We ran r²SCAN+rVV10 on EtSH adsorbed on Si(110), with one H on each top Si atom (coverage 0.80 per nm², intact) and found that its shortest nonbonded distance from H of the adsorbed species to Si of the substrate surface is 2.99 Å.

We ran RPBE on the bcc W(110) / Si-terminated fluorite NiSi2(111) junction (listed from the bottom up, matched at 15:8 surface cells, strained by up to 2%, each crystal's close-packed rows turned from the last one's by 5°) (remark: the same calculation in r2SCAN missed its lab check; an idealized interface) and found that its Wad of the W/NiSi2 interface with W below is 2.78 J m⁻².

We ran RPBE//r²SCAN+rVV10 on Cu(110) + 1.4 N/nm² (adsorbed on the bare surface) (0.72 nm² cell) (remark: r2SCAN+rVV10 missed its lab check on level shifts) and found that its φ is 4.46 eV and its Δφ vs. the unmodified surface is 0.16 eV.

We ran RPBE on r²SCAN geometries on Ru dissolved in Nb4N3 (space group I4/mmm) (rich limits set by the pure elements or spontaneous vacancies, ignoring other compounds) (remark: the same calculation in r2SCAN missed its lab check) and found that its activation energy for Nb-vacancy-mediated diffusion at equilibrium under Nb-rich conditions, referenced to the most stable site is 4.30 eV and its Q (V_Nb mechanism, equilibrium, N-rich, from the most stable site) is 2.93 eV.

When an Al atom (bonded to 3 C, and to O of the surface) of intact adsorbed AlEt3 on TiN(111), with a full layer of O in the places of the next N, and H on one O in three (coverage 1.08 per nm²) is calculated with r²SCAN ΔSCF on r²SCAN+rVV10 geometries (remark: not checked against measurements; an idealized termination), the core-level Al 2p3/2 binding-energy shift (relative to Al bonded to 3 C in gaseous AlEt3, after adding the adsorbate-free surface's work function) is -2.81 eV, the initial-state part of the Al 2p3/2 shift (relative to Al bonded to 3 C in gaseous AlEt3, after adding the adsorbate-free surface's work function) is -1.14 eV and the final-state (screening) part of the Al 2p3/2 shift (relative to Al bonded to 3 C in gaseous AlEt3, after adding the adsorbate-free surface's work function) is -1.67 eV.

When Σ3 (111)[1-10] symmetric tilt grain boundary of CsCl-structured NiAl with substitutional Si on Ni sites (1.76 solute atoms per nm²) is calculated with RPBE (remark: not checked against measurements), the segregation energy relative to the equivalent site in bulk NiAl (negative if bound), most stable site is -1.17 eV.

We ran transition-state theory on optB88-vdW//r²SCAN+rVV10 on RuO4 adsorbed on pristine Ir(111) (1.02 nm² cell) (remark: not checked against measurements; a lower, reacted state exists) and found that its activation energy of non-dissociative desorption at 250 °C (Arrhenius) is 2.76 eV, its log10 of the rate constant for non-dissociative desorption in s⁻¹ at 150 °C is -15.4, its log10 of the rate constant for non-dissociative desorption in s⁻¹ at 250 °C is -9.1, its log10 of the rate constant for non-dissociative desorption in s⁻¹ at 350 °C is -4.9 and its log10 of the rate constant for non-dissociative desorption in s⁻¹ at 450 °C is -1.8.

When the reaction MoF6 → MoF5* + F* (dissociative adsorption) on bare monoclinic HfO2(-111) (1.31 nm² cell) is calculated with HSE06-D3(BJ)//r²SCAN+rVV10 (remark: not checked against measurements; a further reaction gives a lower product), the reaction energy from separated reactants to product is -3.38 eV.

When zinc blende AlN with Ca on 25% of the cation sites and Zr on 25% of the cation sites (stress-free, one quasi-random Al24Ca12Zr12N48 cell) is calculated with r²SCAN+rVV10 (remark: not checked against measurements), the relative energy (wurtzite phase = 0) is 147.1 meV per formula unit.

When the reaction Ru(NH3)(g) + e⁻ → Ru⁻(g) + NH3(g) is calculated with PBE0-D3(BJ)//ωB97X-D3(BJ) (remark: not checked against measurements; a ground state's spin is unsure; an atom's spin-orbit lowering may be too small), the thermodynamic threshold (T = 0 K) is -0.37 eV.

When the gas-phase reaction NH2CH2CH2NH2 → 2 CH2NH2 is calculated with ωB97M-V//PBE0-D3(BJ) (remark: not checked against measurements), the ΔrH(298 K) is 310.5 kJ mol⁻¹.

When an O atom (bonded to 2 Si at 1.63 to 1.64 Å with an angle of 125°; 2.8 Å from the defect's centre; 0.6 Å into the amorphous SiO2 from the interface) at a C dangling bond (backed by three Si) with added F (charge 0; 0.2 Å into the 4H-SiC from the interface) in a stack of SiO2 on (11-20) 4H-SiC is calculated with r²SCAN ΔSCF on HSE06 geometries (remark: atoms' shifts narrowly missed their lab check; one small model of the interface), the defect-induced shift in the O 1s binding energy of the same atom is -0.20 eV.

We ran ωB97M-V/SMD//B3LYP-D4 on Si–O bond scission in aqueous Si(OSiH3)(OH)2-OSiH3, a molecular model of SiO2, by H2O with the aid of H3PO4 (3 further explicit waters, etchant at 1 mol/L, associative path) (remark: this method missed its lab check; in ωB97M-V/SMD it lies below a neighboring minimum, so is no barrier from that side) and found that its free energy of the second transition state (2 hydrogen transfers) with respect to the isolated reactants at 25 °C is 83.6 kJ mol⁻¹ and its free energy of the third transition state (Si-O bond breaking with hydrogen transfer) with respect to the isolated reactants at 25 °C is 85.4 kJ mol⁻¹.

We ran PBEsol (partly with r²SCAN force constants) + T-matrix and Boltzmann transport on Er on In's site in zinc-blende InAs (space group F-43m) (neutral, 1e20 defects/cm³) (remark: the same calculation in r2SCAN missed its lab check; the host's gap nearly or wholly closes in this functional) and found that its defect contribution to the mean phonon scattering rate at 0.5 THz is 0.40 ns⁻¹, its defect contribution to the mean phonon scattering rate at 1 THz is 30 ns⁻¹, its defect contribution to the mean phonon scattering rate at 1.5 THz is 49 ns⁻¹ and its defect contribution to the mean phonon scattering rate at 2 THz is 29 ns⁻¹.

We ran r2SCAN on (111) cleavage of Au (space group Fm-3m) (remark: this method missed its lab check; leaves out plastic flow and lattice trapping) and found that its Griffith fracture toughness K_Ic (min. over crack front orientations) is 0.328 MPa m^0.5 and its mode I critical stress intensity factor from the Griffith criterion, maximized over crack-front directions is 0.337 MPa m^0.5.

When two-step (AB) thermal ALD of Mo on single-crystal Mo(321), A = MoO2Br2, B = HCOOH (doses: 10 Pa for 2 s then 100 Pa for 10 s, with 5 s purges) is calculated with a mean-field microkinetic model on rev-vdW-DF2 (worse than guessing on published processes) (remark: this model missed its lab check; every site acts as a step edge in the model; saturation is unsure, as dense layers rebuild the surface; no growth of Mo, with solid MoO2 favoured; that may be false, as this functional puts deposition too far uphill), the net Mo deposition per ALD cycle at 100 °C is 0.00 atoms/nm², the net Mo deposition per ALD cycle at 300 °C is 0.00 atoms/nm² and the net Mo deposition per ALD cycle at 400 °C is 0.00 atoms/nm².

When an isolated H⁰–Cu⁰ atom pair (lowest electronic state found, classical scattering by the repulsive part of the potential, by centre-of-mass energy) is calculated with scalar-relativistic CCSD(T) (remark: not checked against measurements), the momentum-transfer cross section at 100 eV is 0.710 Å², the momentum-transfer cross section at 300 eV is 0.340 Å², the momentum-transfer cross section at 1000 eV is 0.125 Å² and the momentum-transfer cross section at 3000 eV is 0.0378 Å².

When interstitial H (charge -1; 1.1 Å into the amorphous Si3N4 from the interface; nearest its centre are H at 0.0 Å, Si at 1.5 Å and H at 2.1 Å) in a stack of Si3N4 layer on the (001) surface of silicon is calculated with PBEsol on HSE06 geometries (remark: atoms' shifts narrowly missed their lab check; one small model of the interface), the initial-state shift in the 2p binding energy of one silicon atom caused by the defect centered 3.5 Å away is -0.59 eV and the initial-state shift in the 1s binding energy of one nitrogen atom caused by the defect centered 3.5 Å away is -0.34 eV.

When the polar Pca2₁ phase of HfO2 with 12.5 cat.% Gd and compensating vacancies on 3.12% of O sites ((001) film at -2% biaxial strain, one quasi-random Hf28Gd4O62 cell, single domain, axis 1 the long one and 3 along the polarization as counted from fluorite) is calculated with r²SCAN+rVV10 (remark: not checked against measurements), the elastic modulus C11 is 402 GPa, the elastic modulus C22 is 393 GPa, the elastic modulus C33 is 419 GPa, the elastic modulus C23 is 153 GPa, the elastic modulus C13 is 143 GPa and the elastic modulus C12 is 192 GPa.

We ran r²SCAN+rVV10 on m-phase Hf0.5Zr0.5O2 (P21/c) with a titanium content of 6.25% of all cations (clamped to the polar phase's (111) plane at -2% biaxial strain, in its own lowest orientation, one quasi-random Hf15Zr15Ti2O64 cell) (remark: not checked against measurements; the monoclinic phase is strongly distorted) and found that its mean strain-clamped static permittivity, electronic plus ionic is 22.4, its clamped out-of-plane static permittivity, long axis ≈55° and twofold axis ≈55° from the film normal, normal within its acute angle is 20.7, its average high-frequency dielectric constant ε∞ is 4.81, its lowest principal clamped static permittivity ε^S is 16.2, its ε2^S (static, ε1^S ≤ ε2^S ≤ ε3^S, principal values) is 22.0 and its largest eigenvalue of the static dielectric tensor at fixed strain is 28.9.

When C2* → 2 C* on the Ru(10-15) surface is calculated with harmonic transition-state theory on RPBE//rev-vdW-DF2, the decadic logarithm of the forward rate coefficient in s⁻¹ at 200 °C is -5.3, the decadic logarithm of the forward rate coefficient in s⁻¹ at 300 °C is -2.1, the decadic logarithm of the forward rate coefficient in s⁻¹ at 400 °C is 0.1 and the log10 of the reverse rate coefficient in s⁻¹ per surface site at 300 °C, for unit coverages of the reacting species is -0.8.

When the etch reaction GaF3(s) + C2H6(g) → GaF2(C2H5)(g) + HF(g) of GaF3 (bulk) (space group R-3c) is calculated with ωB97M-V//r²SCAN+rVV10 (remark: only r2SCAN+rVV10 has a lab check's verdict), the overall reaction energy per atom removed is 3.29 eV.

We ran r²SCAN with HSE06 band edges on Si-site Cr in sinoite (Si2ON2) (remark: less sure for a partly filled d or f shell; the host's gap may be too narrow; this method missed its lab check) and found that its donor level (0/+) above Ev is 1.32 eV, its donor ionization energy (0/+) is 5.30 eV, its acceptor ionization energy (-/0) is 3.73 eV, its acceptor level (-/0) below Ec is 2.88 eV, its double acceptor level (2-/-) above Ev is 5.38 eV and its double acceptor level (2-/-) below Ec is 1.23 eV.

When interstitial Zn in YAG (Y3Al5O12) (space group Ia-3d) is calculated with HSE06, the nearest-neighbour Zn–O distance, charge state +2 is 1.81 Å and the nearest-neighbour Zn–O distance, charge state 0 is 1.95 Å.